DFT results

| crystal | space group | case | method | result |
|---|---|---|---|---|
| Fe10 Li9 S8 Se12 Zn1 | I-4 | - | r²SCAN+rVV10 | net magnetization 0.02 μ_B/atom |
| Al1 C1 Mn2 (10-11) surface | P6_3/mmc | - | r2SCAN | E_surf 1.82 J m-2 |
| Hf1 Nb1 Ni2 | P4/nmm | - | r2SCAN | volume 15.1 Å^3/atom |
| Au1 K1 Se2 | P4/mbm | - | HSE06 | computed E_gap 1.59 eV |
| La2TiS5 | Pnma | no spin | r²SCAN+rVV10 | formation energy per atom -2.15 eV atom⁻¹ |
| Cu1 Hg1 O2 | I4_1/a | - | r2SCAN | energy by which the lowest altermagnetic ordering is favored over its best non-AM competitor 5.8 meV per magnetic atom; average altermagnetic (AM) splitting of opposite-spin bands 0.083 eV; largest altermagnetic splitting between spin-up and spin-down bands 0.31 eV |
| Cu15O12(AsO4)2 | P-1 | - | r2SCAN | site magnetic moment (max.) 0.65 μ_B |
| O6 Pd1 Ti2 | P4_2/mnm | spin polarisation off | r2SCAN | computed E_gap 0.61 eV |